When the reaction MoF6(g) + 3 H2O(g) → Mo(s) + 3/2 O2(g) + 6 HF(g) is calculated with rev-vdW-DF2 (remark: this method missed its lab check, putting depositions too far uphill), the electronic reaction energy is 8.71 eV, the reaction free energy with each gas at 1 bar (200 °C) is 6.20 eV, the reaction free energy with each gas at 1 bar (300 °C) is 5.72 eV and the reaction free energy with each gas at 1 bar (400 °C) is 5.24 eV.
We ran rev-vdW-DF2 on the reaction Ir(EtCp)(cod)(g) + 15 HCOOH(g) → Ir(s) + 30 CO(g) + 51/2 H2(g) (cod: 1,5-cyclooctadiene) (remark: this method missed its lab check, putting depositions too far uphill) and found that its electronic reaction energy is 37.64 eV, its reaction free energy with each gas at 1 bar (200 °C) is 4.61 eV, its reaction free energy with each gas at 1 bar (300 °C) is -0.89 eV and its reaction free energy with each gas at 1 bar (400 °C) is -6.43 eV.
We ran r2SCAN+rVV10//rev-vdW-DF2 on the reaction Ru(CH2CHCHCH2)(PhEt)(g) + 12 O2(g) → Ru(s) + 12 CO2(g) + 8 H2(g) (PhEt: ethylbenzene) (remark: this method missed its lab check, putting depositions too far uphill) and found that its electronic reaction energy is -46.33 eV, its reaction free energy with each gas at 1 bar (200 °C) is -51.16 eV, its reaction free energy with each gas at 1 bar (300 °C) is -51.93 eV and its reaction free energy with each gas at 1 bar (400 °C) is -52.74 eV.
When the reaction Rh(EtCp)(chd)(g) + 69/2 H2O2(g) → Rh(s) + 13 CO2(g) + 43 H2O(g) (chd: 1,3-cyclohexadiene) is calculated with rev-vdW-DF2 (remark: this method missed its lab check, putting depositions too far uphill), the electronic reaction energy is -106.63 eV, the reaction free energy with each gas at 1 bar (200 °C) is -120.66 eV, the reaction free energy with each gas at 1 bar (300 °C) is -123.43 eV and the reaction free energy with each gas at 1 bar (400 °C) is -126.12 eV.
We ran RPBE//rev-vdW-DF2 on the net reaction MoO2Br2(g) + 5SiH4(g) = MoSi2(s) + SiBr2(g) + 2SiO(g) + 10H2(g) (remark: this method missed its lab check, putting depositions too far uphill) and found that its electronic reaction energy is 2.06 eV, its reaction free energy with each gas at 1 bar (200 °C) is -2.20 eV, its reaction free energy with each gas at 1 bar (300 °C) is -3.00 eV and its reaction free energy with each gas at 1 bar (400 °C) is -3.82 eV.